DFT results

When (ClO2)BF4 (Cc) is calculated with r²SCAN+rVV10, the average on-site force constant of B is 568 N/m, the average on-site force constant of Cl is 798 N/m, the average on-site force constant of O is 375 N/m and the average on-site force constant of F is 216 N/m.
When SrZr4(AsO4)6 (R-3) is calculated with r2SCAN meta-GGA, the average on-site force constant of Sr is 79 N/m, the average on-site force constant of Zr is 378 N/m, the average on-site force constant of As is 813 N/m and the average on-site force constant of O is 277 N/m.
When Sn3Te4 (R-3m) is calculated with r²SCAN+rVV10, the average on-site force constant of Sn is 66 N/m and the average on-site force constant of Te is 66 N/m.
We ran r2SCAN meta-GGA on CaAsP2 (P-1) and found that its average on-site force constant of Ca is 67 N/m, its average on-site force constant of As is 140 N/m and its average on-site force constant of P is 171 N/m.